Compound & Space group & System & Theory & Remark & Result \\
\hline
SiMe3F adsorbed on bare cubic TaN(100), distorted & - & coverage 0.65 per nm², intact & rev-vdW-DF2 & the thin slab distorts; the surface is metastable, as it has a lower form; at best metastable, as a reacted form is lower in r2SCAN+rVV10 & shortest F(adsorbate)-Ta(surface) bond length 2.30 angstrom \\
(001)Si/SiO2 structure (model no. 4) & - & Si atom (bonded to 1 H at 1.46 Å and 3 O at 1.63 to 1.66 Å; 3.8 Å into the amorphous SiO2 from the interface) in a stack & HSE06 & one small model of the interface & IAO-derived net atomic charge q(Si) in the ground state 1.55 e \\
oxygen vacancy in amorphous InGaZnO4 (cooling rate 270 K/ps) & - & site average, E_F at the conduction-band edge, referenced to ½O2 & r²SCAN & a learned potential made the glass; not checked against measurements & charged-state formation energy (q = +2) 3.06 eV \\
Al3Li & Pm-3m & Al on Li's site paired with one Li vacancy & r²SCAN & this method missed its lab check on diffusion in compounds & effective formation energy at 300 °C and exact stoichiometry 0.89 eV \\
Nb5Ga4 & P63/mcm & r2SCAN structure & r2SCAN+SOC + Boltzmann transport with a constant relaxation time & the same calculation in r2SCAN missed its lab check on Hall coefficients for a constant mean free path; the mean Hall coefficient's sign depends on the scattering that is assumed & low-field ordinary Hall constant at 295 K for a field applied along the a direction (positive if hole-like) 3.53 ×10⁻¹⁰ m³/C; low-field ordinary R_H (295 K, H ∥ c) -9.03 ×10⁻¹⁰ m³/C; direction-averaged ordinary low-field Hall coefficient R_H at 295 K (negative for electrons) -0.658 ×10⁻¹⁰ m³/C \\
O-vacancy defect in a-In-Ga-Zn-O of metal composition In:Ga:Zn = 2:1:2 (atomic) & - & Δμ = 0 relative to ½O2, E_F = CBM, sample 7 with 161 atoms & r²SCAN & a learned potential made the glass; not checked against measurements & E_f + E_m (lowest formation energy, long-range migration barrier), q = +2 3.01 eV \\
tetragonal (P42/nmc) Hf0.5Zr0.5O2 with Sn on 6.25% of the cation sites & - & clamped to the polar phase's (001) plane at -2% biaxial strain, in its own lowest orientation, one quasi-random Hf15Zr15Sn2O64 cell & r2SCAN+rVV10 & the tetragonal cell is distorted, and is tetragonal only on average & volume/cation 33.33 Å3; (σ_xx + σ_yy)/2 with z along the plane normal, tensile positive -3.8 GPa \\
amorphous In-Zn oxide (In:Zn = 5:1) & - & O atom (bonded to 4 In; 3.57 Å from the defect) at interstitial H (charge -1; as H on metal; nearest metals In at 1.9 Å, In at 2.3 Å, Zn at 2.6 Å, Zn at 2.9 Å and In at 3.2 Å) & LAK on r2SCAN geometries & such values missed their lab check; a learned potential made the glass; usually not the lowest form at this charge & ¹⁷O quadrupole coupling constant (C_Q) -2.19 MHz \\
vacant O site in amorphous Ga–Zn oxide (Ga:Zn = 5:1) & - & avg. over sites & HISS & a learned potential made the glass; not checked against measurements & (+2/0) CTL below the CBM 0.87 eV; depth of the ε(+2/0) transition level below the CBM, after any downhill hop at each charge 0.77 eV; E_CBM − E(+2/0) with both charge states at the same site 1.05 eV \\
glassy Si2N2O & - & reaction Si-N + NH3 → Si-NH2 + H-N of one molecule with one Si-N bond, at one 1.69 Å bond picked as typical, with the attacked Si bonded to 1 O and 3 N, and the leaving N to 3 Si at angles of 90° and 156° to the bond, with the molecule beside it, before it reacts & r2SCAN+rVV10 & a learned potential made the glass & Bader charge on Si at the site of attack 3.14 e; QTAIM charge of the leaving N atom -2.31 e; q_Bader(N of the molecule) -1.34 e; Bader charge on the transferred H atom 0.43 e \\
reaction TiCpCl3* → Ti(cyclo[CCHCHCHCH])Cl3* + H* on Si-terminated C54-TiSi2(111) precovered with 8.8 Cl per nm² & - & surface cell area 1.36 nm² & harmonic transition-state theory on rev-vdW-DF2 & this method missed its lab check on clean surfaces' barriers; the barrier may be too high, as the path starts above the reactants' lowest state; the surface itself rearranges; counts from the reactant's rearranged layer; the top may be too high, as its layer is in a higher form than the reactant's; the search may have missed a lower arrangement of the layer; may include a further rebuilding of the surface; may be too fast, as any rise to the separated fragments isn't counted & log10 of the reactive sticking coefficient at 300 °C, neglecting site blocking by the layer -20.6 \\
amorphous In-Zn-O with In:Zn = 1:1 & - & Zn atom (bonded to 4 O; 3.43 Å from the defect) at an O vacancy (charge 0; the missing O was bonded to 2 In and 2 Zn; nearest metals Zn at 1.6 Å, In at 2.0 Å, Zn at 2.1 Å, In at 2.3 Å and Zn at 3.4 Å) & LAK on r2SCAN geometries & such values missed their lab check; a learned potential made the glass; it may ionize in a larger cell & C_Q(⁶⁷Zn) 22.7 MHz \\
Ca-doped polar orthorhombic HfO2 (Pca2₁) with Ca on 3.12% of cation sites and charge-compensating vacancies on 1.56% of O sites & - & (001) film, equibiaxial strain +1%, one SQS realization, cell contents Hf31CaO63 & GGA-PBEsol & not checked against measurements & calculated bandgap energy (counting any defect levels) 3.63 eV \\
bare Ru(0001) & - & reaction Ru(tmm)(CO)3 → C7H5O3Ru* + H* (by C-H scission; Ru(tmm)(CO)3 = tricarbonyl(trimethylenemethane)ruthenium) at a full inhibitor layer of ethanethiol (bound by EtSH → C2H5S* + ½ H2; 6.3 per nm²), less one molecule per cell,, 1.57 nm² cell & r2SCAN+rVV10 & an unconfirmed saddle; the inhibitors move aside, over an unknown barrier & QTAIM charge of the reacting C atom at the transition state -0.29 e; QTAIM charge of the reacting H atom at the transition state -0.06 e \\
transition state of the gas-phase reaction CoCp(CO)2 + Si(NH2)4 → Co(NHSi(NH2)3)(CO)2 + CpH & - & triplet path; second reactant: a molecular model of an amino group; surface modeled: silicon nitride & ωB97X-D3(BJ) & another of the model's groups binds in the highest saddle, which may lie too low & Co···C separation in the bond undergoing cleavage 2.58 angstrom; Co–C Mayer BO (bond being broken) 0.36; H···N separation in the bond undergoing cleavage 1.46 angstrom; H–N Mayer BO (bond being broken) 0.26; Co···N separation in the nascent bond 2.05 angstrom; Mayer's bond order for the nascent cobalt-nitrogen bond 0.49 \\
HfZrO4 & Pc & Pt on Hf's site, net spin 0 μB at charge -2 and 1 μB at charge -3, in a metastable form at charge -3 & DD-r2SCAN & one charge is never the lowest (negative U); the host also self-traps holes; such values missed their lab check & emission linewidth at 0 K for hole capture by the -3 charge state 0.63 eV \\
half-monolayer (2×1) phase of O in triply coordinated sites on Mo(110) & - & Si atom (in C3H9Si; bonded to 3 C, and to O of the surface) of reacted SiMe3Cl (split into C3H9Si (on O) and Cl (on Mo)), areal coverage of 0.89 per square nanometer & r2SCAN ΔSCF on r2SCAN+rVV10 geometries & its lab check passed, but had no case like this; other products may be lower & Si 2p3/2 core-level binding energy relative to E_F (calibrated against one experimental peak) 100.83 eV \\
Pt(MeCp)Me3 adsorbed on TiN(111), with a full layer of O in the places of the next N & - & coverage 1.08 × 10¹⁴ cm⁻², molecular state & r2SCAN+rVV10 & an idealized termination; a bond of the surface opens & shortest Pt(adsorbate)-Ti(surface) bond length 2.78 angstrom; shortest C(adsorbate)-Ti(surface) bond length 2.76 angstrom; largest Pt-C bond length change upon adsorption -0.037 angstrom; largest change in C–C bond distance upon adsorption 0.013 angstrom \\
methylated silica glass (SiCOH) with three Si atoms for every two methyl groups (simulation cell Si27C18O45H54) & - & one Ne atom, deepest energy well in a single cell, centered 2.35 Å from the closest atom of the undisturbed matrix, with a closest contact of 2.49 Å between Ne and H & r2SCAN on r2SCAN+rVV10 geometries & not checked against measurements; the glass is a bond-switching model & insertion energy (from the gas phase, negative when bound) -0.03 eV \\
Si-I & - & lithium interstitial, N_defect = 1e20 cm^-3, charge state +1, free-carrier scattering omitted & HSE06 (partly with r2SCAN force constants) + T-matrix and Boltzmann transport & the same calculation in r2SCAN missed its lab check on dopants that give free carriers & κ_L at 200 K 253 W/m·K; κ_L at 400 K 105 W/m·K; κ_L at 600 K 66.6 W/m·K \\
vacuum-separated HfO2 (101) slab containing 4 cation planes and constructed from the non-centrosymmetric orthorhombic structure (space group Pca2_1) & - & c as polar axis, positive polar surface functionalized with OH⁻ and negative one with H⁺, areal density 1 per 36 Å² each & LDA on r2SCAN+rVV10 geometries & not checked against measurements; sensitive to the arrangement of H & vacuum level difference between the polar faces (positive minus negative) -0.15 eV \\
amorphous 10:1:1 indium-gallium-zinc oxide & - & random atom, free of defects & HSE06 ΔSCF on r2SCAN geometries & not checked against measurements; a learned potential made the glass & chemical shift of the O 1s binding energy with respect to its average in the defect-free film, averaged over the 5 O atoms bound to 3 In and 1 Ga 0.16 eV; chemical shift of the O 1s binding energy with respect to its average in the defect-free film, averaged over the 4 O atoms bound to 3 In and 1 Zn 0.28 eV; avg. ΔBE(O 1s) (8 sites bonded to 4 In, vs. mean O BE of the defect-free film) 0.00 eV; Zn 2p core-level shift (CLS) averaged over 8 sites and referenced to the mean Zn binding energy in the defect-free film 0.01 eV; E_b(Zn 2p, lowest of 8 sites) − E_b(Zn 2p, defect-free film mean) -0.23 eV; Zn 2p core-level binding energy shift relative to the Zn average in the defect-free film (maximum over 8 sites) 0.43 eV \\
gas-phase dissociation InCl3(NMe3) → InCl2(NMe3) + Cl & - & - & r2SCAN-D4//ωB97X-D3(BJ) & not checked against measurements & BDE at 0 K 4.00 eV \\
[TiO(H2O)5]²⁺ + C5H8O2 = [Ti(C5H7O2)(OH)(H2O)3]²⁺ + 2 H2O (aqueous) & - & ligand, in any protonation state: acetylacetonate & DLPNO-CCSD(T)/CBS//B3LYP-D4 plus ωB97M-V/SMD solvation with no outer waters & not checked against measurements, and ωB97M-V/SMD's mean absolute error on binding constants is 8.1 log units & base-10 logarithm of the equilibrium constant at 25 °C -5.8 \\